Computed values

RaPdO3 (P63mc), neutral O vacancy, 30-atom cell, from the pure elements / r2SCAN meta-GGA / formation energy 2.19 eV
Rb2NaVF6 (Fm-3m), neutral Na interstitial, 30-atom cell, from the pure elements / HSE06 hybrid DFT (remark: doubtful: it includes the strain energy of another functional's geometry) / formation energy 1.22 eV
As3 Nb8 P5 (Cmm2, #35), neutral arsenic-on-phosphorus antisite defect (site 2 of 3), 32-atom cell, from the pure elements / PET-MAD-S 1.6 (machine-learned potential) / formation energy 0.64 eV
Hf4 N4 Sc1 (I4/m, #87), neutral vacant nitrogen site, 36-atom cell, from the pure elements / r2SCAN meta-GGA (remark: doubtful) / formation energy 4.01 eV
Pd2 Sr1 Zn1 (C2/m, #12), neutral vacant zinc site (site 2 of 2), 36-atom cell, from the pure elements / DFT (PBEsol) / formation energy 1.66 eV
B2 Pt5 (P1̄, #2), neutral boron interstitial, 28-atom cell, B-rich / r2SCAN meta-GGA / formation energy 0.30 eV
Cu1 Sr1 (Pnma, #62), neutral vacant copper site (site 1 of 2), 32-atom cell, Cu-rich / DFT (PBEsol) / formation energy 0.34 eV
MgCO3 (P321), neutral C interstitial, 45-atom cell, from the pure elements / optB88-vdW (remark: doubtful: it includes the strain energy of another functional's geometry) / formation energy 5.38 eV
Ge2 Mg2 Rh3 (R3̄m, #166), neutral magnesium-on-germanium antisite defect, 28-atom cell, from the pure elements / MACE-MPA-0 (machine-learned potential) / formation energy 0.54 eV
Bi3 Ca5 (P6₃/mcm, #193), neutral vacant bismuth site, 32-atom cell, Ca-rich / r2SCAN+SOC (remark: doubtful: it includes the strain energy of another functional's geometry) / formation energy 0.58 eV
Al4 Ga4 Se5 Te3 (P3m1, #156), neutral vacant selenium site (site 3 of 5), 48-atom cell, from the pure elements / rVV10 / formation energy 3.61 eV
Al1 Ga6 In1 Sb8 (P1, #1), neutral vacant antimony site (site 7 of 8), 32-atom cell, from the pure elements / PET-MAD-S 1.6+D3(BJ) (machine-learned potential) / formation energy 3.37 eV
Al2 Ba1 Mg1 Zn2 (P3̄m1, #164), neutral vacant magnesium site, 24-atom cell, from the pure elements / r2SCAN meta-GGA (remark: doubtful) / formation energy 0.99 eV
Mg1 Pt1 Te1 (F4̄3m, #216), neutral vacant magnesium site, 24-atom cell, from the pure elements / LAK (remark: doubtful: it includes the strain energy of another functional's geometry) / formation energy 0.58 eV
Ag1 Ca6 Pd5 (Cmmm, #65), neutral calcium-on-palladium antisite defect (site 3 of 3), 36-atom cell, from the pure elements / HSE06 hybrid DFT (remark: doubtful: it includes the strain energy of another functional's geometry) / formation energy 2.40 eV
Co1 Ir2 Sc3 Sn3 (P6̄2m, #189), neutral tin-on-iridium antisite defect, 27-atom cell, from the pure elements / r2SCAN meta-GGA / formation energy 1.53 eV